First-principles data

InGaZnO4 (amorphous, low density, 5.53 g/cm³), O atom (bonded to 1 In and 2 Ga; 2.80 Å from the defect) at interstitial H (charge +1; as a hydroxyl; nearest metals In at 2.6 Å, In at 2.6 Å, In at 2.7 Å, Ga at 2.8 Å and Ga at 2.8 Å) | LAK on r²SCAN geometries (remark: such values missed their lab check; a learned potential made the glass; includes a lasting rearrangement of the glass) | quadrupole coupling C_Q of ¹⁷O: 5.72 MHz